First-principles data

We ran GGA-PBEsol on neutral antisite Se on the Sc sublattice (next to 1 Au and 5 Se) in monoclinic Sc4AuSe3 (#13) (vs. pure elements, 32 atoms/cell) and found that its formation energy E_f is 1.8 eV.
When the neutral W vacancy (site 1 of 2) in orthorhombic NbW2MoS8 (#25) (vs. pure elements, 24 atoms/cell) is calculated with optB88-vdW (remark: doubtful: it includes the strain energy of another functional's geometry), the formation energy E_f is 6.1 eV.
We ran HSE on the neutral Cu vacancy (site 4 of 5) in orthorhombic Pt4NiCu11 (#69) (vs. pure elements, 32 atoms/cell) (remark: doubtful: it includes the strain energy of another functional's geometry) and found that its formation energy E_f is 1.4 eV.
When the neutral Mg vacancy in tetragonal MgLa2InN (#123) (vs. pure elements, 30 atoms/cell) is calculated with rev-vdW-DF2 (remark: doubtful: it includes the strain energy of another functional's geometry), the formation energy E_f is 1.4 eV.
We ran rMS-RPBEl on the neutral N vacancy in rhombohedral Ti6NO (#148) (vs. pure elements, 32 atoms/cell) (remark: doubtful: it includes the strain energy of another functional's geometry) and found that its formation energy E_f is 3.5 eV.
We ran GGA-PBEsol on a neutral He interstitial in orthorhombic Ba5Ag3 (#69) (32-site supercell, μ_Ba at the Ba-rich limit) and found that its formation energy E_f is 0.7 eV.
When the neutral Se vacancy (next to 3 Cu and 1 Pd) in orthorhombic PdCu2Se4 (#74) (vs. pure elements, 28 atoms/cell) is calculated with HSE (remark: doubtful: it includes the strain energy of another functional's geometry), the formation energy E_f is 0.2 eV.
We ran HSE on a neutral Zn vacancy (site 3 of 3) in La2CuZn4Al3 (P-4m2) (30-atom cell, from the pure elements) (remark: doubtful: it includes the strain energy of another functional's geometry) and found that its formation energy E_f is 1.2 eV.
When a neutral Mg-on-Pt antisite (12-fold site) in MgPt5Sn (P4/mmm) (28-atom cell, from the pure elements) is calculated with PET-OMAD-S (machine-learned potential), the formation energy E_f is -0.9 eV.
We ran r2SCAN+SOC on the neutral Zr vacancy in cubic ScZrIrAg (#216) (vs. pure elements, 32 atoms/cell) (remark: doubtful: it includes the strain energy of another functional's geometry) and found that its formation energy E_f is 1.0 eV.
When the neutral Nb vacancy in tetragonal NbIn (#139) (24-site supercell, μ_Nb at the Nb-rich limit) is calculated with PET-OMat-S (machine-learned potential), the formation energy E_f is 1.4 eV.
We ran PET-MAD-S 1.6 (machine-learned potential) on the neutral Cu vacancy in monoclinic Sr3Cu2Sn7 (#10) (vs. pure elements, 24 atoms/cell) and found that its formation energy E_f is 0.3 eV.
When the neutral S vacancy (site 3 of 3) in hexagonal W3MoS6Se2 (#187) (vs. pure elements, 36 atoms/cell) is calculated with r²SCAN (remark: doubtful: it includes the strain energy of another functional's geometry), the formation energy E_f is 3.1 eV.
When the neutral Se vacancy (site 5 of 8) in monoclinic HgZn7Se8 (#6) (vs. pure elements, 32 atoms/cell) is calculated with HSE (remark: doubtful: it includes the strain energy of another functional's geometry), the formation energy E_f is 2.4 eV.
When the neutral Au vacancy in cubic TaFe4Au (#216) (vs. pure elements, 24 atoms/cell) is calculated with PET-OMat-S (machine-learned potential), the formation energy E_f is 2.5 eV.
We ran PET-MAD-S 1.6 (machine-learned potential) on the neutral Ge vacancy (site 9 of 14) in monoclinic SnGe7 (#6) (32-site supercell, μ_Ge at the Ge-rich limit) (remark: doubtful: a label or description may not fit the structure that was computed) and found that its formation energy E_f is 1.6 eV.